{"compound": "vacuum-separated ZrO2 (011) slab containing 8 cation planes and constructed from the non-centrosymmetric orthorhombic structure (space group Pca2_1)", "system": "polar axis c, with 2 × (OH⁻ added on the positive face and H⁺ added on the negative face) per 38 Å² cell", "method": "r2SCAN+rVV10", "remark": "not checked against measurements", "mean bond length in cation plane 1 from the P+ surface [Å]": 2.095, "mean bond length in cation plane 2 from the P+ surface [Å]": 2.143, "mean bond length in cation plane 3 from the P+ surface [Å]": 2.146, "mean bond length in cation plane 4 from the P+ surface [Å]": 2.159, "mean bond length in cation plane 5 from the P+ surface [Å]": 2.161, "mean bond length in cation plane 6 from the P+ surface [Å]": 2.152}
{"compound": "freestanding (211)-oriented antipolar Pbca HfO2 thin film with a thickness of 5 cation layers", "system": "indexed on a 10.0 × 5.2 × 5.0 Å cell, bare", "method": "r2SCAN+rVV10", "remark": "not checked against measurements", "average nearest-neighbour bond length in cation plane 1 counted inwards from the surface (mean of upper and lower faces) [Å]": 2.110, "average nearest-neighbour bond length in cation plane 2 counted inwards from the surface (mean of upper and lower faces) [Å]": 2.131, "average nearest-neighbour bond length in cation plane 3 counted inwards from the surface (mean of upper and lower faces) [Å]": 2.132}
{"compound": "a free-standing (100) film of 8 cation layers cut from tetragonal (P42/nmc) Hf0.5Zr0.5O2", "system": "indexed on a 3.6 × 3.6 × 5.2 Å cell, Hf and Zr in alternate planes, with 2 H2O taken up on each face per 37 Å² cell", "method": "r2SCAN+rVV10", "remark": "not checked against measurements", "average nearest-neighbour bond length in cation plane 1 counted inwards from the surface (mean of upper and lower faces) [Å]": 2.113, "average nearest-neighbour bond length in cation plane 2 counted inwards from the surface (mean of upper and lower faces) [Å]": 2.164, "average nearest-neighbour bond length in cation plane 3 counted inwards from the surface (mean of upper and lower faces) [Å]": 2.147, "average nearest-neighbour bond length in cation plane 4 counted inwards from the surface (mean of upper and lower faces) [Å]": 2.154}